SiO₂ on InGaZnO₄ (both amorphous, model 2), In atom (bonded to 1 N at 2.10 Å and 4 O at 2.14 to 2.18 Å; bonded to the added N; 0.1 Å into the amorphous InGaZnO4 from the interface) at an O vacancy with added N (charge 0; spin moment 1 μB; 1.8 Å into the amorphous SiO2 from the interface) in a stack | HSE06 ΔSCF (remark: atoms' shifts narrowly missed their lab check; one small model of the interface; the mean of any spin-split line) | core-level In 3d binding-energy shift (relative to the mean line inside the amorphous InGaZnO4 without the defect): -0.01 eV
a-In-Zn-O (cation ratio In:Zn = 5:1), In atom (neighbours O at 2.03, 2.03, 2.16, 2.21 and 2.30 Å; nearest metal In at 3.11 Å; 2.54 Å from the defect) at interstitial H (charge +1; as a hydroxyl; nearest metals In at 2.5 Å, In at 2.6 Å, In at 2.7 Å, In at 2.8 Å and Zn at 2.9 Å) | LAK ΔSCF on r²SCAN geometries (remark: not checked against measurements; a learned potential made the glass; without the cell's charged background, about 0.2 eV higher per unit of positive charge) | core-level In 3d binding-energy shift (relative to its element's mean in the defect-free film): 0.35 eV
alpha-Ge, interstitial Li neighboring a substitutional In dopant (Liᵢ–In_Ge), at the measured lattice, charge 0, atom: In with 4 Ge at 2.51 to 2.60 Å and 1 Li at 2.59 Å, part of the defect | HSE06 ΔSCF on r²SCAN geometries (remark: such values missed their lab check, which had only other elements; one k-point can split like atoms by about 0.3 eV) | core-level In 3d binding-energy shift (relative to In on Ge's site at charge -1): 0.44 eV
a-In-Zn-O (cation ratio In:Zn = 1:3), In atom (with a share of the trapped electrons; neighbours O at 2.12, 2.15, 2.17 and 2.33 Å; nearest metal In at 2.86 Å; 2.04 Å from the defect) at an O vacancy (charge 0; the missing O was bonded to 3 In and 1 Zn; nearest metals In at 1.8 Å, In at 2.0 Å, Zn at 2.5 Å, In at 2.7 Å and In at 3.5 Å) | r²SCAN ΔSCF (remark: not checked against measurements; a learned potential made the glass; it may ionize in a larger cell) | core-level In 3d binding-energy shift (relative to its element's mean in the defect-free film): -0.21 eV
a-In-Ga-O (cation ratio In:Ga = 2:1), In atom (with a share of the trapped electrons; neighbours O at 2.07, 2.16, 2.33 and 2.63 Å; nearest metal In at 2.94 Å; 2.13 Å from the defect) at interstitial H (charge -1; as a hydroxyl; nearest metals In at 2.1 Å, In at 2.4 Å, In at 2.4 Å, In at 2.7 Å and In at 2.8 Å) | HSE06 ΔSCF on r²SCAN geometries (remark: not checked against measurements; a learned potential made the glass; the structure isn't a minimum in HSE06; it may ionize in a larger cell; metals trap two of the electrons, and in HSE06 such forms are almost never as stable as charge +1; without the cell's charged background, about 0.2 eV higher per unit of positive charge) | core-level In 3d binding-energy shift (relative to its element's mean in the defect-free film): -0.63 eV
non-crystalline In–Ga–Zn oxide with [In]:[Ga]:[Zn] = 4:1:1, In atom (neighbours O at 2.13, 2.16, 2.20, 2.25 and 2.28 Å; H at 1.78 Å; nearest metal In at 3.21 Å; 1.78 Å from the defect) at an O vacancy holding two H (charge 0; as two H on metals; the missing O was bonded to 3 In; nearest metals In at 2.1 Å, In at 2.2 Å, In at 2.2 Å, In at 3.0 Å and In at 3.4 Å) | HSE06 ΔSCF on r²SCAN geometries (remark: not checked against measurements; a learned potential made the glass) | core-level In 3d binding-energy shift (relative to its element's mean in the defect-free film): -0.13 eV
amorphous In₂O₃ (a-In₂O₃), In atom (with a share of the trapped electrons; neighbours O at 2.14, 2.22, 2.22 and 2.29 Å; nearest metal In at 3.04 Å; 1.91 Å from the defect) at an O vacancy (charge 0; the missing O was bonded to 4 In; nearest metals In at 1.9 Å, In at 2.0 Å, In at 2.4 Å, In at 2.5 Å and In at 3.6 Å) | r²SCAN ΔSCF (remark: not checked against measurements; a learned potential made the glass; it may ionize in a larger cell) | core-level In 3d binding-energy shift (relative to its element's mean in the defect-free film): -0.34 eV
non-crystalline In–Ga–Zn oxide with [In]:[Ga]:[Zn] = 5:1:6, In atom (with a share of the trapped electrons; neighbours O at 2.07, 2.17 and 2.18 Å; nearest metal In at 2.89 Å; 1.57 Å from the defect) at an O vacancy with one H 2.6 Å away (charge -1; as H on metal; the missing O was bonded to 2 In and 2 Zn; the metals nearest to the vacant site are In at 1.6 Å, In at 1.9 Å, Zn at 2.6 Å, Zn at 2.7 Å and Zn at 2.9 Å) | r²SCAN ΔSCF (remark: not checked against measurements; a learned potential made the glass; it may ionize in a larger cell; metals trap two of the electrons, and in HSE06 such forms are almost never as stable as charge +1; without the cell's charged background, about 0.2 eV higher per unit of positive charge) | core-level In 3d binding-energy shift (relative to its element's mean in the defect-free film): -0.62 eV
non-crystalline In–Ga–Zn oxide with [In]:[Ga]:[Zn] = 3:1:1, In atom (with a share of the trapped electrons; neighbours O at 2.21, 2.23, 2.29 and 2.42 Å; nearest metal In at 3.22 Å; 1.77 Å from the defect) at an O vacancy (charge 0; the missing O was bonded to 4 In; nearest metals In at 1.8 Å, In at 2.1 Å, In at 2.4 Å, In at 2.6 Å and In at 3.8 Å) | HSE06 ΔSCF on r²SCAN geometries (remark: not checked against measurements; a learned potential made the glass) | core-level In 3d binding-energy shift (relative to its element's mean in the defect-free film): -0.17 eV
non-crystalline In–Ga–Zn oxide with [In]:[Ga]:[Zn] = 5:1:3, In atom (with a share of the trapped electrons; neighbours O at 2.11, 2.34, 2.43 and 2.64 Å; nearest metal In at 2.97 Å; 1.62 Å from the defect) at an O vacancy holding one H (charge -1; as H on metal; the missing O was bonded to 3 In and 1 Zn; nearest metals In at 1.6 Å, In at 2.0 Å, Zn at 2.1 Å, In at 2.7 Å and In at 3.4 Å) | LAK ΔSCF on r²SCAN geometries (remark: not checked against measurements; a learned potential made the glass; it may ionize in a larger cell; metals trap two of the electrons, and in HSE06 such forms are almost never as stable as charge +1; without the cell's charged background, about 0.2 eV higher per unit of positive charge) | core-level In 3d binding-energy shift (relative to its element's mean in the defect-free film): 0.03 eV
non-crystalline In–Ga–Zn oxide with [In]:[Ga]:[Zn] = 2:1:1, In atom (with a share of the trapped electrons; neighbours O at 2.07, 2.12, 2.17, 2.22 and 2.46 Å; nearest metal In at 2.82 Å; 2.6 Å from the defect) at an O vacancy (charge 0; the missing O was bonded to 2 In, 1 Ga and 1 Zn; nearest metals Ga at 2.2 Å, Zn at 2.2 Å, In at 2.3 Å, In at 2.6 Å and In at 3.0 Å) | HSE06 ΔSCF on r²SCAN geometries (remark: not checked against measurements; a learned potential made the glass; includes a lasting rearrangement of the glass) | core-level In 3d binding-energy shift (relative to its element's mean in the defect-free film): -0.49 eV
amorphous In-Ga-Zn oxide (In:Ga:Zn = 3:2:1), In atom (with a share of the trapped electrons; neighbours O at 2.13, 2.19, 2.21, 2.28 and 2.41 Å; nearest metal Ga at 2.63 Å; 1.92 Å from the defect) at an O vacancy (charge 0; the missing O was bonded to 1 In and 2 Ga; nearest metals Ga at 1.5 Å, In at 1.9 Å, Ga at 2.2 Å, Ga at 3.4 Å and Ga at 3.5 Å) | LAK ΔSCF on r²SCAN geometries (remark: not checked against measurements; a learned potential made the glass) | core-level In 3d binding-energy shift (relative to its element's mean in the defect-free film): -0.61 eV